Calculated properties

| Crystal | Symmetry | Case | Method | Remark | Result | lab value |
|---|---|---|---|---|---|---|
| FePd5 | No. 155 | - | r²SCAN | - | density of states within about 0.2 eV of the Fermi level 0.687 states/eV per atom; spin polarisation near the Fermi level -57.33 %; largest spin moment on one atom 3.549 μB | - |
| Sc2NbSb | Ama2 | - | GGA-PBEsol | - | volume 20.1 Å³/atom | - |
| CoPd2PtSi5 | No. 156 | -3% uniaxial strain along [0001] | AM05 | - | density of states within about 0.2 eV of the Fermi level 0.415 states/eV per atom | - |
| Cd5Se4Te | No. 160 | +1% biaxial strain in the (11-20) plane, other dimensions held | HSE | - | mean distance to the nearest neighbour 2.694 Å; shortest distance from Se to its first shell of neighbours 2.672 Å; longest distance from Se to its first shell of neighbours 2.702 Å | - |
| rock-salt InTe | - | at 1.5 GPa | r²SCAN | - | bulk modulus 53 GPa | InTe (6-coordinate, Fm-3m) at ambient pressure: bulk modulus = 69.7 GPa |
| CuGaSr2 | No. 160 | - | HSE | - | density of states within about 0.2 eV of the Fermi level 0.589 states/eV per atom; mean Fermi velocity 4.223 10⁵ m/s | - |
| GeInN3Zn | No. 9 | - | PBE0 | - | computed band gap 2.90 eV | - |
| AsC2SnTa4 | No. 187 | +1.6% biaxial strain in the (0001) plane | r2SCAN-L | - | density of states within about 0.2 eV of the Fermi level 0.345 states/eV per atom | - |
| CdF2 | No. 62 | - | r²SCAN | doubtful | hole mass (harmonic mean over directions) 5.352 m_e | - |
| CoMg3O6 | No. 148 | - | r²SCAN | doubtful: the cells may be in different spin or electronic states, so their differences needn't come from the stated change | density of states within about 0.4 eV of the Fermi level 0.483 states/eV per atom | - |
| Cr4GaZn | No. 129 | - | PBEsol+DMFT | not the ground state | largest lasting moment of a d shell in the paramagnet 0.784 μB; largest instantaneous moment of a d shell 2.258 μB; mass enhancement of the quasiparticles 1.607 | - |
| CoSi2Ti2 | No. 12 | - | HSE | - | density of states within about 0.2 eV of the Fermi level 0.475 states/eV per atom | - |